CoTeI in #11 was studied in r²SCAN+rVV10, where its lattice constant a equals 6.287 Å, its lattice constant b equals 3.742 Å, its lattice constant c equals 6.657 Å, its density equals 6.649 g/cm³, its mean distance to the nearest neighbour equals 2.556 Å and its β of the conventional cell equals 91.54 °. A substitutional Fe impurity at the Ir site (Fe_{Ir}) (site 1 of 2) in SrIr2P2 in #145 (1/18 substitution) was studied in r²SCAN, where its lattice constant a equals 6.733 Å, its lattice constant c equals 7.072 Å, its mean distance from the doped site to its 4 nearest neighbours equals 2.310 Å and its change in volume per atom equals -0.459 %. Within r²SCAN, Ga substituting for Co in C15 TiCo2 in Fd-3m (6.25% Ga) is found to have a lattice constant a of 6.611 Å, a mean distance from the doped site to its 6 nearest neighbours of 2.366 Å and a change in volume per atom of 1.502 %. Within r²SCAN, a substitutional Bi impurity at the Cu site (Bi_{Cu}) in CaCu2O3 in #59 (1/16 substitution) is found to have a lattice constant a of 4.127 Å, a lattice constant b of 10.23 Å, a lattice constant c of 3.563 Å, a mean distance from the doped site to its 4 nearest neighbours of 2.233 Å and a change in volume per atom of 2.663 %. A substitutional Ti impurity at the Sc site (Ti_{Sc}) in ScAgSe2 in #164 (1/9 substitution) was studied in r²SCAN, where its lattice constant a equals 3.885 Å, its lattice constant c equals 6.624 Å, its mean distance from the doped site to its 6 nearest neighbours equals 2.669 Å and its change in volume per atom equals -0.758 %. Within r²SCAN, a substitutional Ru impurity at the Ni site (Ru_{Ni}) in ilmenite NiTiO3 in #148 (1/8 substitution) (remark: not the ground state) is found to have a lattice constant a of 5.045 Å, a lattice constant c of 13.68 Å, a mean distance from the doped site to its 6 nearest neighbours of 2.078 Å and a change in volume per atom of 0.483 %. A substitutional Co impurity at the Pt site (Co_{Pt}) (next to 3 In and 9 Pt) in Pt5In in #189 (20% Co substitution) was studied in r²SCAN, where its lattice constant a equals 4.836 Å, its lattice constant c equals 4.569 Å, its mean distance from the doped site to its 12 nearest neighbours equals 2.781 Å and its change in volume per atom equals -3.493 %. A substitutional Te impurity at the Se site (Te_{Se}) in Ag2HgSnS2Se2 in #5 (1/8 substitution) was studied in r²SCAN, where its lattice constant a equals 13.51 Å, its lattice constant b equals 5.891 Å, its lattice constant c equals 5.929 Å, its mean distance from the doped site to its 4 nearest neighbours equals 2.789 Å and its change in volume per atom equals 1.070 %.